Calculated properties

We ran r2SCAN+rVV10 on KAc3GeTe3 (I4132) and found that its average volume per atom is 38.0 Å³/atom.
When Cs3Mg2F7 (cesium magnesium fluoride) (I4/mmm) is calculated with r2SCAN+rVV10, the calculated energy gap is 7.35 eV.
We ran DFT (r2SCAN) on Sr2Al2O5 (strontium aluminum oxide) (Pbam) and found that its magnetization M is 0.00 μ_B/atom.
When Nb4N5 (niobium nitride) (I-4m2) is calculated with DFT (r2SCAN), the formation energy is -1.21 eV per atom.
We ran DFT (r2SCAN) on intermetallic KPtGa6(111) (P4/mmm) and found that its surface formation energy is 0.88 J m-2.
When PbPtBr6 (C2/c) is calculated with DFT (r2SCAN), the r2SCAN electronic dielectric constant is 5.64.
When CoGeTeO6 (P42nm) is calculated with r2SCAN+U, the largest atomic magnetic moment is 2.60 μB, the net magnetization is 0.00 T and the energy by which FM order is favored over the best competing order is -5 meV per magnetic atom.
We ran DFT (r2SCAN) on intermetallic Pr23Mg4Pt7 (P63mc) and found that its formation energy is -0.59 eV per atom.